{"compound": "(101)-oriented α-cristobalite SiO₂ with 4.9 single surface silanol groups per square nanometer", "system": "etch step (*CH2)Si(CH3)3 + H2O(g) → *CH3 + Si(CH3)3(OH)(g) (H2O breaking the last Si-C back bond), periodic slab with a lateral area of 1.63 nm²", "method": "HSE06-D3(BJ)//r²SCAN+rVV10", "remark": "not checked against measurements", "adsorption energy E_ads before reaction (negative = exothermic) [eV]": -0.62, "reaction energy from separated reactants to separated products [eV]": -0.61, "reaction energy ΔEr (free reactants to adsorbed products, desorption excluded) [eV]": -1.29, "energy required to desorb the volatile reaction product [eV]": 0.67}
{"compound": "activated complex through which NbH₃F₂ and SiH₄ exchange ligands in the gas phase to form NbH₄F and SiH₃F", "system": "singlet-state reaction", "method": "ωB97X-D3(BJ)", "interatomic distance R(Si-F) of the incipient bond [Å]": 1.88, "MBO of the forming Si–F bond": 0.58}
{"compound": "Y:HfO₂ in the non-polar Pbcn phase, with Y on 6.25% of cation sites and compensating V_O on 1.56% of O sites", "system": "in-plane lattice fixed to the polar phase's (001) plane at -2% biaxial strain, most stable orientation of this phase, one Hf₃₀Y₂O₆₃ special quasirandom structure", "method": "r²SCAN+rVV10", "average Bader charge of Y [e]": 2.25, "average Bader charge of Hf [e]": 2.73, "average Bader charge of O [e]": -1.37}
{"compound": "Ru", "space_group": "Fm3̄m, cubic", "system": "uniaxial strain ⊥ (111), zero transverse strain", "method": "r2SCAN", "remark": "run without spin, though a magnetic state lies lower at the highest stress; past the first instability in r2SCAN", "interatomic distance for the most elongated Ru–Ru neighbor pair under 24% tensile strain [Å]": 3.119}
{"compound": "Ce in place of Zn at the 180° domain wall on (21-30) in wurtzite ZnO", "system": "an IDB* with a kink every 2½ cells, whose step moves those kinks, charge +2, one defect per 89 Å² of wall", "method": "LDA on r²SCAN+rVV10 geometries", "remark": "not checked against measurements", "domain-wall motion barrier without the defect, for the same wall area [eV]": 0.524}
{"compound": "surface-chlorinated monoclinic HfO₂(1̄11), Cl coverage 2.3 terminal + 6.9 bridging per nm²", "system": "one impact of a neutral 15 eV Ar atom, incident along the normal, aimed at a point 0.1 Å from the highest atom, which is Cl, on a line that passes 0.07 Å from Cl 2.1 Å above the top and 0.70 Å from Hf 0.2 Å below the top, slab at 0 K, depths below the host's highest atom, negative above it", "method": "r²SCAN molecular dynamics", "remark": "the total energy wasn't well conserved; one trajectory, not a mean", "kinetic energy of the target slab 1.3 fs into the simulation [eV]": 0.00, "kinetic energy of the target slab 8.9 fs into the simulation [eV]": 0.00, "kinetic energy of the target slab 16.6 fs into the simulation [eV]": 0.03, "kinetic energy of the target slab 26.1 fs into the simulation [eV]": 1.68, "kinetic energy of the target slab 29.8 fs into the simulation [eV]": 4.05, "kinetic energy of the target slab 64.9 fs into the simulation [eV]": 9.69}
{"compound": "CH₂NH₂ on Pt(111)", "method": "rev-vdW-DF2", "net charge of the adsorbed species by Bader analysis [e]": 0.21, "adsorption-induced work function change at a coverage of one adsorbate per 1.29 nm² [eV]": -0.95, "highest harmonic vibrational frequency of the adsorbate [1/cm]": 3429}
{"compound": "TaC/Zn₀.₆₇Mg₀.₃₃O/TaC stack in short circuit ((0001)-oriented wurtzite film, C-terminated (111) electrodes)", "system": "single-domain film 8 cation planes thick, atomically sharp contacts, less abundant cation ordered in zigzag chains, rock-salt TaC strained to match the film, interface at the head of the polarization vector", "method": "r²SCAN+rVV10", "remark": "not checked against measurements", "d_int (last cation plane of the film to first plane of the electrode) [Å]": 2.09, "electrode rumpling (first atomic layer) [Å]": 0.03, "net charge of the nearer electrode half by Bader partitioning, normalised to interface area [e/nm²]": -3.78, "average Bader charge of the film's outermost O atoms [e]": -1.40, "max. height of film O above the film's terminating cation layer [Å]": -0.68}
{"compound": "gas-phase reaction between CoH(PF₃)₄ and atomic Cl yielding Co(PF₃)₄ and HCl by abstraction", "method": "PBE0-D3(BJ)//ωB97X-D3(BJ)", "remark": "the same calculation in ωB97M-V missed its lab check on transition metals' reaction enthalpies", "heat of reaction ΔH at 298 K [kJ/mol]": -150.2}
{"compound": "O vacancy near an interface of the HfO₂/SiO₂/Si(001) stack", "system": "2.3 Å into the amorphous SiO2 from interface 3, the second interface of SiO2 with HfO2, at a site bonded to 2 Si, Fermi level at the VBM of Si, against O2 molecules", "method": "HISS", "remark": "one site in one model; not converged with the cell's size; not checked against measurements", "ΔHf (q = +1) [eV]": 6.91}
{"compound": "Al", "space_group": "Fm3̄m, cubic", "system": "interstitial Br atom (Brᵢ), energetically preferred site, Br with 4 neighboring Al", "method": "r2SCAN", "remark": "rough, from a coarse k-mesh", "relaxation volume [Å³]": 39.2}
{"compound": "zircon-type HfSiO₄", "system": "Hf-site Ge (Ge_Hf), net spin moment: 1 μB for charge -1, 0 μB for charge -2", "method": "r2SCAN", "remark": "one charge is never the lowest (negative U); such values missed their lab check", "relaxation energy in charge state -1, from the equilibrium geometry of charge state -2 [eV]": 1.19, "HR factor, q = -1, starting at the q = -2 geometry": 30, "effective phonon energy at charge -1, -1/-2 configuration coordinate [meV]": 33, "relaxation energy in charge state -2, from the equilibrium geometry of charge state -1 [eV]": 1.42, "HR factor, q = -2, starting at the q = -1 geometry": 41, "effective phonon energy at charge -2, -1/-2 configuration coordinate [meV]": 29}
{"compound": "bixbyite In₂O₃", "system": "pair made of In-site Al and In-site Mo (Al_In–Mo_In), charge +1, spin 1, on the In site with 6 O at a mean 2.18 Å and the In site with 6 O at a mean 2.19 Å, about C1 symmetry, nucleus: O with 1 Mo at 2.01 Å, 1 Al at 2.15 Å and 2 In at 2.25 to 2.28 Å, 2.01 Å from the atom with the most spin", "method": "r²SCAN on HSE06 geometries", "remark": "the sign means little, as η is near 1", "nuclear quadrupole coupling constant of ¹⁷O [MHz]": -2.64}
{"compound": "reaction Si2H6* → 2 SiH3* on Si-terminated C54-TiSi2(111) precovered with 5.9 I per nm²", "system": "simulation cell of 1.36 nm² in the surface plane", "method": "harmonic transition-state theory on r²SCAN+rVV10//rev-vdW-DF2", "remark": "the same calculation in rev-vdW-DF2 missed its lab check on clean surfaces' barriers; the layer has a lower arrangement that the search missed; the saddle has no imaginary mode on a rigid slab; the surface itself rearranges; the layer rearranges into a higher form than its reference, and a lower one may exist", "200 °C forward rate constant, log10(k/s⁻¹)": -3.5, "300 °C forward rate constant, log10(k/s⁻¹)": -1.2, "400 °C forward rate constant, log10(k/s⁻¹)": 0.4, "log₁₀ of the reaction probability per gas-surface collision at 300 °C, without blocking by the layer": -13.8}
{"compound": "amorphous gallium zinc oxide with an atomic Ga:Zn ratio of 1:5", "system": "O atom (neighbours Ga at 1.83 Å (which has 4 O), Zn at 1.93 Å (4 O), Zn at 1.94 Å (4 O)), defect-free, melt-quenched sample 2, broadened by 1 eV, energy scale aligned to the experimental peak of ZnO", "method": "r²SCAN with half a core hole", "remark": "such values missed their lab check; a learned potential made the glass", "X-ray absorption onset E_onset at the O K edge (0.25 Mb criterion) [eV]": 532.03, "O K-edge XAS centroid (528–548 eV) [eV]": 539.08, "1st peak energy in O K-XANES (of 4 peaks) [eV]": 534.7, "hν at the 2nd of 4 O K-edge absorption maxima [eV]": 537.4, "energy of the 3rd of 4 absorption maxima at the oxygen K edge [eV]": 542.2, "E_peak (O K-edge XAS, peak 4 of 4) [eV]": 545.3}
{"compound": "β-Si3N4(0001) with 6.0 NH2 and 6.0 NH per nm²", "system": "N atom (in Cl2H3N2Si; bonded to H, N and Si) of the adsorbed product of the step N-SiCl3* + N2H4 → N-SiCl2(NHNH2)* + HCl (earlier: SiCl4 binds at N-H and loses Cl as HCl), coverage 0.67 per nm²", "method": "r²SCAN on r²SCAN+rVV10 geometries", "remark": "the product may have lower forms", "Bader effective charge of nitrogen in the ground state [e]": -1.20, "Q_Bader of N (final state, incl. core-hole charge) [e]": -1.07, "gain in QTAIM electron population of the adsorbate due to the core hole (exaggerates the charge transfer)": 0.13}
{"compound": "Ag", "space_group": "Fm3̄m, cubic", "system": "substitutional Os dopant (Os_Ag)", "method": "PBEsol on r²SCAN geometries", "remark": "not checked against measurements", "heat of solution of Os from bulk osmium [eV]": 2.73}
{"compound": "clean InAs(110)", "system": "neutral Bi atom on As's site, 1.57 nm² cell", "method": "r²SCAN+rVV10", "remark": "this method missed its lab check", "E(top layer) − E(layer 6) [eV]": -0.69, "segregation energy from the sixth atomic layer to the second atomic layer, negative if favourable [eV]": -0.10, "segregation energy from the 6th to the 3rd atomic layer, negative if favorable [eV]": -0.12, "ΔE_seg (L6 → L4), <0 favourable [eV]": -0.02}
{"compound": "hydrogen-covered AlN(0001̄)", "system": "reaction GaH(g) + H* → GaH2* (insertion in a surface bond) at a surface N atom, H adatoms at 0.75 per surface atom, 1.00 nm² cell", "method": "RPBE//r²SCAN+rVV10", "remark": "not checked against measurements", "energy barrier measured from the adsorbed state [eV]": 1.25, "transition state energy with respect to the isolated reactants [eV]": 0.44, "activation energy for the back reaction [eV]": 1.36}
{"compound": "hexagonal La2O3", "space_group": "P-3m1", "system": "Al on La's site next to Ge on La's site, charge 0, spin 1/2, about C1 symmetry, nucleus: La with 7 O at 2.38 to 2.80 Å, 5.42 Å from the atom with the most spin", "method": "PBEsol on HSE06 geometries", "remark": "this charge is never the stable one", "net spin within the atom's Voronoi cell [electrons]": 0.004}
{"compound": "free-standing (001) slab of polar orthorhombic (Pca21) Hf₀.₅Zr₀.₅O₂ with 6 cation layers", "system": "HF coverage of 1 per 26 Å² on each side, polar axis along [001], Hf and Zr on alternating planes, faces identified by the as-cut polarization", "method": "r²SCAN+rVV10", "remark": "not checked against measurements; the film left that phase as it relaxed, and what it became depends on the search; sensitive to the arrangement of H; the k-mesh can miss a band edge", "χ (P⁺ surface) [eV]": 2.96, "E_vac − E_CBM at the negative polar face [eV]": 3.33}
{"compound": "V_N–F complex near the Si(001)/Si₂N₂O interface", "system": "0.2 Å deep in Si, measured from interface 1", "method": "r2SCAN", "remark": "one site in one model; the defect moves or rebonds away from this site; not checked against measurements", "energy gain on capture of a free F atom (positive if bound) without change of the charge state +1 [eV]": 4.72, "binding energy relative to an isolated F atom with the Fermi level at the Si valence band maximum (positive = bound) [eV]": 4.86}
{"compound": "a-InGaZnO₄ (6.9 OH/nm²)", "system": "band of the skeletal bend at SiH2 bonded to N and O (mixed with the skeletal bend at C bonded to three C and N; rock of CH3 bonded to C; one mode per cell) at the reacting site before the step O-H* + O-SiH2(NHtBu)* → (O)2SiH2* + tBuNH2 (earlier: SiH2(NHtBu)2 binds at O-H and loses NHtBu as tBuNH2), lateral cell size 1.2 nm²", "method": "r²SCAN+rVV10", "remark": "one small patch, and a learned potential made the glass", "fraction of the band's vibrational character from the assigned motion [%]": 32}
{"compound": "Ge(100)-(2×1), with one Cl on each dimer atom", "system": "recoil ejection of Ge from the surface, kick along the outward normal to the Ge atom, which has 4 Ge-Ge bonds to the surface and lies 3.28 Å below the highest atom, 1.28 nm² cell at 0 K, one trajectory after a recoil of 10.42 eV", "method": "r²SCAN molecular dynamics", "magnetisation integrated within the Ge's atomic spheres at t = 9.99 fs [Bohr magnetons]": 0.00, "magnetisation integrated within the Ge's atomic spheres at t = 21.59 fs [Bohr magnetons]": 0.00, "magnetisation integrated within the Ge's atomic spheres at t = 34.85 fs [Bohr magnetons]": 0.00, "magnetisation integrated within the Ge's atomic spheres at t = 49.47 fs [Bohr magnetons]": 0.00, "magnetisation integrated within the Ge's atomic spheres at t = 65.48 fs [Bohr magnetons]": 0.00, "magnetisation integrated within the Ge's atomic spheres at t = 82.36 fs [Bohr magnetons]": 0.00}